Computed values

According to PET-OMat-S (machine-learned potential), TiIrRuGe (space group I4̄m2) (remark: without LO-TO splitting) has a highest zone-center phonon of 241 cm-1.
According to GGA-PBEsol, Zr2TiN (space group P63/mmc) (remark: without LO-TO splitting) has a highest zone-center phonon of 501 cm-1.